Calculated properties

interface of Al0.6875Ga0.3125N with Al0.3125Ga0.6875N, pseudomorphic on Al0.3125Ga0.6875N(10−10); HSE06 + spin-orbit coupling; conduction-band offset (Al0.3125Ga0.6875N minus Al0.6875Ga0.3125N): -0.413 eV; calculated energy gap of Al0.6875Ga0.3125N: 4.51 eV; calculated energy gap of Al0.3125Ga0.6875N: 3.90 eV
interface of LaScO3 with YScO3, pseudomorphic on KTaO3(001); a dielectric-dependent hybrid + spin-orbit coupling (remark: this method failed a lab check: barrier for electrons); conduction-band offset (YScO3 minus LaScO3): 0.354 eV
interface of GaAs with AlAs0.6875P0.3125, pseudomorphic on GaAs(001); HSE06 + spin-orbit coupling; conduction-band offset (AlAs0.6875P0.3125 minus GaAs): -0.0622 eV; valence-band offset (GaAs minus AlAs0.6875P0.3125): 0.688 eV; calculated energy gap of GaAs: 1.30 eV; calculated energy gap of AlAs0.6875P0.3125: 1.93 eV
interface of In0.5625Al0.4375As0.375P0.625 with In0.5Ga0.5As, pseudomorphic on InP(001); HSE06 + spin-orbit coupling; conduction-band offset (In0.5Ga0.5As minus In0.5625Al0.4375As0.375P0.625): -0.686 eV; valence-band offset (In0.5625Al0.4375As0.375P0.625 minus In0.5Ga0.5As): -0.398 eV; calculated energy gap of In0.5625Al0.4375As0.375P0.625: 1.74 eV; calculated energy gap of In0.5Ga0.5As: 0.652 eV
interface of In0.5Ga0.5P with In0.5Al0.5As0.5625P0.4375, pseudomorphic on GaAs(001); HSE06 + spin-orbit coupling; conduction-band offset (In0.5Al0.5As0.5625P0.4375 minus In0.5Ga0.5P): 0.0948 eV; valence-band offset (In0.5Ga0.5P minus In0.5Al0.5As0.5625P0.4375): -0.124 eV; calculated energy gap of In0.5Ga0.5P: 1.94 eV; calculated energy gap of In0.5Al0.5As0.5625P0.4375: 1.91 eV
Al0.0625Ga0.9375As/GaAs on GaAs(110); HSE06 + spin-orbit coupling; conduction-band offset (GaAs minus Al0.0625Ga0.9375As): -0.0348 eV; valence-band offset (Al0.0625Ga0.9375As minus GaAs): -0.0380 eV; calculated energy gap of Al0.0625Ga0.9375As: 1.38 eV; calculated energy gap of GaAs: 1.30 eV
interface of AlP with GaP, pseudomorphic on GaAs0.0625P0.9375(001); HSE06 + spin-orbit coupling; conduction-band offset (GaP minus AlP): 0.572 eV; valence-band offset (AlP minus GaP): -0.617 eV; calculated energy gap of AlP: 2.23 eV; calculated energy gap of GaP: 2.18 eV [observed: the interface of AlP with GaP (zincblende): valence band offset 0.55 eV (GaP's edge is the higher)]
Si0.46875Ge0.53125/Ge on Si0.25Ge0.75(001); HSE06 + spin-orbit coupling; conduction-band offset (Ge minus Si0.46875Ge0.53125): 0.261 eV; valence-band offset (Si0.46875Ge0.53125 minus Ge): -0.394 eV; calculated energy gap of Si0.46875Ge0.53125: 0.836 eV; calculated energy gap of Ge: 0.704 eV
In0.5625Ga0.4375P/In0.5Ga0.5As on In0.5Ga0.5As(110); HSE06 + spin-orbit coupling; conduction-band offset (In0.5Ga0.5As minus In0.5625Ga0.4375P): -0.248 eV; valence-band offset (In0.5625Ga0.4375P minus In0.5Ga0.5As): -0.325 eV; calculated energy gap of In0.5625Ga0.4375P: 1.25 eV; calculated energy gap of In0.5Ga0.5As: 0.680 eV
interface of In0.25Al0.1875Ga0.5625As with In0.1875Al0.375Ga0.4375As0.75Sb0.25, pseudomorphic on GaAs(001); HSE06 + spin-orbit coupling; conduction-band offset (In0.1875Al0.375Ga0.4375As0.75Sb0.25 minus In0.25Al0.1875Ga0.5625As): 0.265 eV; valence-band offset (In0.25Al0.1875Ga0.5625As minus In0.1875Al0.375Ga0.4375As0.75Sb0.25): -0.296 eV; calculated energy gap of In0.25Al0.1875Ga0.5625As: 1.26 eV; calculated energy gap of In0.1875Al0.375Ga0.4375As0.75Sb0.25: 1.23 eV
interface of In0.125Ga0.875As0.3125Sb0.6875 with Al0.75Ga0.25As0.25Sb0.75, pseudomorphic on GaSb(001); HSE06 + spin-orbit coupling; conduction-band offset (Al0.75Ga0.25As0.25Sb0.75 minus In0.125Ga0.875As0.3125Sb0.6875): 0.677 eV; valence-band offset (In0.125Ga0.875As0.3125Sb0.6875 minus Al0.75Ga0.25As0.25Sb0.75): 0.335 eV; calculated energy gap of In0.125Ga0.875As0.3125Sb0.6875: 0.302 eV; calculated energy gap of Al0.75Ga0.25As0.25Sb0.75: 1.31 eV
interface of GaAs0.3125Sb0.6875 with Al0.8125Ga0.1875Sb, pseudomorphic on GaSb(001); HSE06 + spin-orbit coupling; conduction-band offset (Al0.8125Ga0.1875Sb minus GaAs0.3125Sb0.6875): 0.765 eV; valence-band offset (GaAs0.3125Sb0.6875 minus Al0.8125Ga0.1875Sb): 0.306 eV; calculated energy gap of GaAs0.3125Sb0.6875: 0.300 eV; calculated energy gap of Al0.8125Ga0.1875Sb: 1.37 eV
interface of Zn0.1875Cd0.8125Se with Hg0.125Zn0.3125Cd0.125Mg0.4375Se, pseudomorphic on InP(001); HSE06 + spin-orbit coupling; conduction-band offset (Hg0.125Zn0.3125Cd0.125Mg0.4375Se minus Zn0.1875Cd0.8125Se): 0.435 eV; valence-band offset (Zn0.1875Cd0.8125Se minus Hg0.125Zn0.3125Cd0.125Mg0.4375Se): 0.276 eV; calculated energy gap of Zn0.1875Cd0.8125Se: 1.46 eV; calculated energy gap of Hg0.125Zn0.3125Cd0.125Mg0.4375Se: 2.17 eV
interface of Al0.8125Ga0.1875As with In0.4375Al0.25Ga0.3125P, pseudomorphic on GaAs(001); HSE06 + spin-orbit coupling; conduction-band offset (In0.4375Al0.25Ga0.3125P minus Al0.8125Ga0.1875As): 0.0326 eV; valence-band offset (Al0.8125Ga0.1875As minus In0.4375Al0.25Ga0.3125P): 0.169 eV; calculated energy gap of Al0.8125Ga0.1875As: 1.97 eV; calculated energy gap of In0.4375Al0.25Ga0.3125P: 2.17 eV
interface of Zn0.6875Cd0.3125S0.375Se0.4375Te0.1875 with Zn0.5Cd0.5Se, pseudomorphic on GaAs(001); HSE06 + spin-orbit coupling; conduction-band offset (Zn0.5Cd0.5Se minus Zn0.6875Cd0.3125S0.375Se0.4375Te0.1875): -0.217 eV; valence-band offset (Zn0.6875Cd0.3125S0.375Se0.4375Te0.1875 minus Zn0.5Cd0.5Se): 0.186 eV; calculated energy gap of Zn0.6875Cd0.3125S0.375Se0.4375Te0.1875: 1.73 eV; calculated energy gap of Zn0.5Cd0.5Se: 1.70 eV
interface of Sr0.5Pb0.5HfO3 with KTa0.75Nb0.25O3, pseudomorphic on NdScO3(001); a dielectric-dependent hybrid + spin-orbit coupling (remark: this method failed a lab check: barrier for electrons); conduction-band offset (KTa0.75Nb0.25O3 minus Sr0.5Pb0.5HfO3): -1.67 eV
interface of Al0.9375Ga0.0625As0.3125P0.6875 with GaAs0.375P0.625, pseudomorphic on AlAs0.25P0.75(001); HSE06 + spin-orbit coupling; conduction-band offset (GaAs0.375P0.625 minus Al0.9375Ga0.0625As0.3125P0.6875): 0.538 eV; valence-band offset (Al0.9375Ga0.0625As0.3125P0.6875 minus GaAs0.375P0.625): -0.585 eV; calculated energy gap of Al0.9375Ga0.0625As0.3125P0.6875: 2.09 eV; calculated energy gap of GaAs0.375P0.625: 2.04 eV
Zn0.4375Cd0.5625Se/Cd0.25Mg0.75S0.4375Se0.5625 on Zn0.375Cd0.625Se(001); HSE06 + spin-orbit coupling; conduction-band offset (Cd0.25Mg0.75S0.4375Se0.5625 minus Zn0.4375Cd0.5625Se): 0.657 eV; valence-band offset (Zn0.4375Cd0.5625Se minus Cd0.25Mg0.75S0.4375Se0.5625): 0.737 eV; calculated energy gap of Zn0.4375Cd0.5625Se: 1.67 eV; calculated energy gap of Cd0.25Mg0.75S0.4375Se0.5625: 3.06 eV
interface of InAs0.5625P0.4375 with InP, pseudomorphic on InP(001); HSE06 + spin-orbit coupling; conduction-band offset (InP minus InAs0.5625P0.4375): 0.260 eV; valence-band offset (InAs0.5625P0.4375 minus InP): 0.366 eV; calculated energy gap of InAs0.5625P0.4375: 0.757 eV; calculated energy gap of InP: 1.38 eV
GaSb/In0.6875Al0.3125As0.5Sb0.5 on GaSb(001); HSE06 + spin-orbit coupling; conduction-band offset (In0.6875Al0.3125As0.5Sb0.5 minus GaSb): -0.235 eV; valence-band offset (GaSb minus In0.6875Al0.3125As0.5Sb0.5): 0.320 eV; calculated energy gap of GaSb: 0.589 eV; calculated energy gap of In0.6875Al0.3125As0.5Sb0.5: 0.674 eV
interface of Zn0.0625Cd0.9375Se with Hg0.3125Mg0.6875Se, pseudomorphic on Zn0.375Cd0.625Se(001); HSE06 + spin-orbit coupling; conduction-band offset (Hg0.3125Mg0.6875Se minus Zn0.0625Cd0.9375Se): 0.264 eV; valence-band offset (Zn0.0625Cd0.9375Se minus Hg0.3125Mg0.6875Se): 0.269 eV; calculated energy gap of Zn0.0625Cd0.9375Se: 1.38 eV; calculated energy gap of Hg0.3125Mg0.6875Se: 1.91 eV
interface of Al0.1875Ga0.8125N with In0.0625Ga0.9375N, pseudomorphic on GaN(0001); HSE06 + spin-orbit coupling; conduction-band offset (In0.0625Ga0.9375N minus Al0.1875Ga0.8125N): -0.386 eV; calculated energy gap of Al0.1875Ga0.8125N: 3.57 eV; calculated energy gap of In0.0625Ga0.9375N: 2.96 eV
Si/Si0.4375Ge0.5625 on Si0.4375Ge0.5625(001); HSE06 + spin-orbit coupling; conduction-band offset (Si0.4375Ge0.5625 minus Si): 0.503 eV; valence-band offset (Si minus Si0.4375Ge0.5625): -0.295 eV; calculated energy gap of Si: 0.750 eV; calculated energy gap of Si0.4375Ge0.5625: 0.958 eV
interface of β-Al1.25Ga0.75O3 with β-Al1.5Ga0.5O3, pseudomorphic on β-Al1.5Ga0.5O3(001); a dielectric-dependent hybrid + spin-orbit coupling; conduction-band offset (β-Al1.5Ga0.5O3 minus β-Al1.25Ga0.75O3): 0.195 eV; calculated energy gap of β-Al1.25Ga0.75O3: 6.75 eV; calculated energy gap of β-Al1.5Ga0.5O3: 7.04 eV
interface of In0.25Al0.75As with Al0.75Ga0.25As, pseudomorphic on In0.75Ga0.25P(110); HSE06 + spin-orbit coupling; conduction-band offset (Al0.75Ga0.25As minus In0.25Al0.75As): 0.00878 eV; valence-band offset (In0.25Al0.75As minus Al0.75Ga0.25As): -0.0510 eV; calculated energy gap of In0.25Al0.75As: 1.94 eV; calculated energy gap of Al0.75Ga0.25As: 1.90 eV
interface of Al0.5625Ga0.4375As with AlP0.625Sb0.375, pseudomorphic on GaAs(001); HSE06 + spin-orbit coupling; conduction-band offset (AlP0.625Sb0.375 minus Al0.5625Ga0.4375As): -0.362 eV; valence-band offset (Al0.5625Ga0.4375As minus AlP0.625Sb0.375): -0.296 eV; calculated energy gap of Al0.5625Ga0.4375As: 1.96 eV; calculated energy gap of AlP0.625Sb0.375: 1.30 eV
GaSb/In0.75Al0.25As on InAs(001); HSE06 + spin-orbit coupling; conduction-band offset (In0.75Al0.25As minus GaSb): -0.594 eV; valence-band offset (GaSb minus In0.75Al0.25As): 0.657 eV; calculated energy gap of GaSb: 0.610 eV; calculated energy gap of In0.75Al0.25As: 0.674 eV
interface of In0.625Ga0.375As with In0.3125Al0.6875As, pseudomorphic on In0.625Al0.375As(001); HSE06 + spin-orbit coupling; conduction-band offset (In0.3125Al0.6875As minus In0.625Ga0.375As): 0.853 eV; valence-band offset (In0.625Ga0.375As minus In0.3125Al0.6875As): 0.250 eV; calculated energy gap of In0.625Ga0.375As: 0.514 eV; calculated energy gap of In0.3125Al0.6875As: 1.62 eV
interface of In0.5Al0.5Sb with In0.6875Al0.3125Sb, pseudomorphic on InSb(001); HSE06 + spin-orbit coupling; conduction-band offset (In0.6875Al0.3125Sb minus In0.5Al0.5Sb): -0.188 eV; valence-band offset (In0.5Al0.5Sb minus In0.6875Al0.3125Sb): -0.0403 eV; calculated energy gap of In0.5Al0.5Sb: 0.677 eV; calculated energy gap of In0.6875Al0.3125Sb: 0.448 eV
interface of In0.625Ga0.375As0.6875P0.3125 with In0.625Al0.125Ga0.25As0.0625P0.9375, pseudomorphic on In0.625Al0.375As(001); HSE06 + spin-orbit coupling; conduction-band offset (In0.625Al0.125Ga0.25As0.0625P0.9375 minus In0.625Ga0.375As0.6875P0.3125): 0.424 eV; valence-band offset (In0.625Ga0.375As0.6875P0.3125 minus In0.625Al0.125Ga0.25As0.0625P0.9375): 0.218 eV; calculated energy gap of In0.625Ga0.375As0.6875P0.3125: 0.732 eV; calculated energy gap of In0.625Al0.125Ga0.25As0.0625P0.9375: 1.37 eV
interface of In0.0625Ga0.9375As with Al0.6875Ga0.3125As0.75Sb0.25, pseudomorphic on GaAs(001); HSE06 + spin-orbit coupling; conduction-band offset (Al0.6875Ga0.3125As0.75Sb0.25 minus In0.0625Ga0.9375As): 0.277 eV; valence-band offset (In0.0625Ga0.9375As minus Al0.6875Ga0.3125As0.75Sb0.25): -0.0407 eV; calculated energy gap of In0.0625Ga0.9375As: 1.19 eV; calculated energy gap of Al0.6875Ga0.3125As0.75Sb0.25: 1.43 eV
interface of CdS0.1875Se0.8125 with InAs0.125P0.75Sb0.125, pseudomorphic on GaSb(110); HSE06 + spin-orbit coupling (remark: this method failed a lab check: barrier for electrons); conduction-band offset (InAs0.125P0.75Sb0.125 minus CdS0.1875Se0.8125): -0.0799 eV